{"compound": "β-Si3N4(0001) surface with 6.0 NH2 and 6.0 NH groups per nm²", "system": "surface N atom (bonded to 2 H and Si, and to Al of the adsorbate; donating an H bond to N; level with the adsorbate-free surface's top heavy atom; one of 2 alike) beside the adsorbed product of the step N-H* + AlMe2(OiPr) → N-AlMe(OiPr)* + CH4, areal coverage of 0.67 per square nanometer", "method": "r2SCAN+rVV10", "remark": "the product may have lower forms", "length of the N–H bond [Å]": 1.02, "length of the N–Si bond [Å]": 1.78, "N(surface)-Al(adsorbate) bond distance [Å]": 2.26, "donated H-bond length (H···N) [Å]": 2.25}
{"compound": "α-cristobalite SiO2 (101) with silanol number αOH = 4.9 nm⁻² (single silanols)", "system": "N atom (in C12H31MoN4; bonded to H, C and Mo; accepting an H bond from O) of the adsorbed product of the step O-H* + Mo(NtBu)2(NMe2)2 → O-Mo(NtBu)(NHtBu)(NMe2)2*, areal coverage of 0.61 per square nanometer", "method": "r2SCAN+rVV10", "remark": "the product may have lower forms", "length of the N–H bond [Å]": 1.02, "length of the N–C bond [Å]": 1.48, "length of the N–Mo bond [Å]": 2.03, "H···A hydrogen-bond length (accepted from O) [Å]": 1.80, "z coordinate relative to the highest non-hydrogen atom of the slab without adsorbate [Å]": 1.5}